Simulation summary

BEEF-vdW, on RPBE's structures predicts that a (2 0 -1) slab of Hf<sub>2</sub>Sb<sub>2</sub>H in #12 has an adsorption energy of O by BEEF-vdW of -1.66 eV. BEEF-vdW, on RPBE's structures predicts that a (1 0 4) slab of Fe<sub>3</sub>CoAl<sub>4</sub> in #123 has an adsorption energy of O by BEEF-vdW of -1.41 eV. BEEF-vdW, on RPBE's structures gives a (10-11) slab of C40 NbSi<sub>2</sub> an adsorption energy of O by BEEF-vdW of -0.96 eV. BEEF-vdW, on RPBE's structures predicts that a (0 0 1) slab of La<sub>2</sub>MoN<sub>3</sub> in #71 has an adsorption energy of O by BEEF-vdW of -1.15 eV.